Simulation summary

α-cristobalite SiO2(101) slab terminated by 4.9 single Si–OH groups per nm² of surface, etch step (*NH)(*O)2SiF + HF(g) + NH3(g) → (*NH)(*O)SiF2 + *OH + NH3(g) (HF breaking the Si-O back bond, with NH3 as the proton's relay; NH in place of one of the site's O neighbours), periodic slab with a lateral area of 1.63 nm² | HSE06-D3(BJ)//r²SCAN+rVV10 with a CCSD(T) cluster correction (remark: r2SCAN+rVV10 missed its lab check on barriers; a barrierless path may exist; a better way to the gas may need less; a lower adsorbed state, with the proton already passed, may exist; the saddle may be that of another motion) | max(E_later − E_earlier) over all pairs of states on the reaction pathway, desorption included 1.49 eV